DFT results

PBEsol run on HfSrP2 (space group #160), (11-20) surface, film thickness 11.5 Å finished: work function = 3.47 eV
HSE06 run on Sc5Ga2Sn (space group Fmmm) finished: density of states within about 0.4 eV of the Fermi level = 0.634 states/eV per atom